Co3Ge (P4/mmm); r2SCAN with spin-orbit coupling in second variation; orbital magnetic moment of the most magnetic atom (r2SCAN) 0.071 Bohr magnetons
Al2CoMn5Ta4 (No. 38); r2SCAN with spin-orbit coupling in second variation; orbital magnetic moment of the most magnetic atom (r2SCAN) -0.014 Bohr magnetons
AlCo3 (No. 123); r2SCAN with spin-orbit coupling in second variation; orbital magnetic moment of the most magnetic atom (r2SCAN) 0.072 Bohr magnetons
MgMn3Te6 (P-31c); r2SCAN with spin-orbit coupling in second variation; orbital magnetic moment of the most magnetic atom (r2SCAN) 0.035 Bohr magnetons